Formula  Symmetry  System  Theory  Remark  Result
La2IrGe3  Fmmm  manganese incorporated on the iridium sublattice, 1 in every 4 substituted  r2SCAN  -  lattice constant a 8.586 Å; lattice constant b 8.756 Å; lattice constant c 14.79 Å; mean distance from the doped site to its 3 nearest neighbours 2.439 Å; change in volume per atom 0.614 %
Co2GaGe2  P-3m1  (0001) face, thickness t = 4.7 Å  r2SCAN+rVV10  doubtful  work function 4.97 eV